DFT-LDA run on Nb3WSi3Ge (Pm) finished: volume = 16 Å³/atom